{"formula": "CH3CHOH adsorbed on Mo(110)", "xc": "optB88-vdW//rev-vdW-DF2", "remark": "the same calculation in rev-vdW-DF2 missed its lab check", "formation energy (against CH4(g), H2O(g) and H2(g)) [eV]": 0.97}
{"formula": "cyclo-C(CHC)CHCHCHCH_ads at the Ru(101̄1) surface", "xc": "rev-vdW-DF2", "remark": "this method missed its lab check", "formation energy (against CH4(g) and H2(g)) [eV]": 5.19}
{"formula": "ZnF adsorbed on the Rh(111) surface", "xc": "optB88-vdW//rev-vdW-DF2", "remark": "the same calculation in rev-vdW-DF2 missed its lab check", "formation energy (against Zn(s), HF(g) and H2(g)) [eV]": -1.12}
{"formula": "interstitial Cl in amorphous InGaZnO4 of low density (4.75 g/cm³)", "case": "at a site where it rests at charge -1 as a chloride ion, with Cl bonded to Zn at 2.36 Å, Zn at 2.37 Å, Fermi level at the conduction band minimum, against ½Cl2", "xc": "HISS", "remark": "a learned potential made the glass; not checked against measurements; one site in one model", "formation energy (charge -1) [eV]": -1.92}
{"formula": "SiH₃SiH₂ adsorbed on the Ti-precovered Si-terminated C54-TiSi₂(111) surface (17.6 Ti/nm²)", "case": "1.36 nm² cell", "xc": "RPBE//rev-vdW-DF2", "remark": "the same calculation in rev-vdW-DF2 missed its lab check on clean surfaces; an adsorbate has partly split", "formation energy (against SiH4(g) and H2(g)) [eV]": -2.10, "change in adsorption energy from the clean surface (positive if weaker) [eV]": -2.23}